Calculated properties

ordered Mg0.1Cd0.1Zn0.8Se (P3m1, #156)
functional: DFT (r2SCAN)
hole effective mass (harmonic mean over directions): 0.504 mₑ

zinc(II) oxide (ZnO), +2% [1-100] uniaxial strain
functional: PW91
hole effective mass (harmonic mean over directions): 0.473 mₑ
strain energy per atom: 1.365 meV per atom
uniaxial stress (tension positive): 2.060 GPa
observed: unstrained ZnO (wurtzite, P63mc): hole mass 0.59 m_e (single value)

LAO (LaAlO3) (Imma, #74), +3.6% isotropic strain within the (001) plane
functional: r²SCAN+D4
remark: doubtful
hole effective mass (harmonic mean over directions): 1.626 mₑ

NaSb (P21/c, #14), ε_biax = -2.4% in the (100) plane, all other strains zero
functional: DFT (r2SCAN)
hole effective mass (harmonic mean over directions): 0.739 mₑ
strain energy per atom: 6.430 meV per atom
average of the two in-plane principal stresses (tension taken as positive): -1.545 GPa